Computed values

Calculations on TiO2 in No. 154 (in the SnO2 lattice) with DFT (PBE) yield a wavenumber of the lowest-lying optical phonon at the Brillouin zone centre (negative if imaginary) of 88.20 cm⁻¹, a direction-averaged optical dielectric constant of 3.791, a n_avg (long-wavelength limit, mean over directions) of 1.947 and a Δn (n_e − n_o) of 0.109. When unstrained TiO2 (anatase, I41/amd) is measured, the refractive index is 2.554 (at 589 nm). When unstrained TiO2 (rutile, P42/mnm) is measured, the electronic permittivity is 7.37 (weighted mean over directions) and the size of the birefringence is 0.287 (visible).
With PET-MAD-S 1.6 (machine-learned potential), we obtain for Hf5SiN8 in No. 166 a wavenumber of the lowest-lying optical phonon at the Brillouin zone centre (negative if imaginary) of 57.34 cm⁻¹.
With MACE-MPA-0 (machine-learned potential), we obtain for SrSc2HfO6 in R32 a wavenumber of the lowest-lying optical phonon at the Brillouin zone centre (negative if imaginary) of -229.0 cm⁻¹.
Calculations on ZnHgTe2 in R3m (-1% biaxial strain in the (0001) plane) with PET-OMAD-S (machine-learned potential) yield a wavenumber of the lowest-lying optical phonon at the Brillouin zone centre (negative if imaginary) of 24.41 cm⁻¹.
Calculations on a nanosheet of B2PN (in-plane ε_xx = ε_yy = -1.5%) with WC yield a wavenumber of the lowest-lying optical phonon at the Brillouin zone centre (negative if imaginary) of 30.09 cm⁻¹.
Calculations on In4PAs2Sb in Amm2 with DFT (PBE) yield a wavenumber of the lowest-lying optical phonon at the Brillouin zone centre (negative if imaginary) of 33.19 cm⁻¹.
Calculations on InGaAlAs3 in No. 8 with PBE+D3 yield a wavenumber of the lowest-lying optical phonon at the Brillouin zone centre (negative if imaginary) of 59.14 cm⁻¹.
With DFT (PBE), we obtain for Li3Sb in Fm-3m a wavenumber of the lowest-lying optical phonon at the Brillouin zone centre (negative if imaginary) of 168.2 cm⁻¹.